First-principles data

We ran SOGGA on a neutral interstitial Ar atom in Th3P4-type La3Te4 (periodic cell with 28 atoms) and found that its density of states N(E) averaged over approximately E_F ± 0.4 eV is 0.650 states/eV per atom.

We ran HSE06+D3(BJ) on a neutral Se antisite on the Te site (site 1 of 4) in HfZrSe2Te2 (space group Pm) (periodic cell with 24 atoms) and found that its density of states N(E) averaged over approximately E_F ± 0.4 eV is 0.079 states/eV per atom.

We ran rev-vdW-DF2 on Ta-site Zr in TaWGe (space group P31m) (site fraction 1/9) and found that its density of states N(E) averaged over approximately E_F ± 0.4 eV is 0.463 states/eV per atom.

We ran BEEF-vdW on FeZn13 (space group C2/m) and found that its density of states N(E) averaged over approximately E_F ± 0.4 eV is 0.288 states/eV per atom.